Computed values

According to PBEsol, Cs2NaLaBr2Cl4 (space group P4/mmm) (P4/mmm order with 33% unlike pairs) has an E − E(I4/mmm ordering) of 41.92 meV/atom.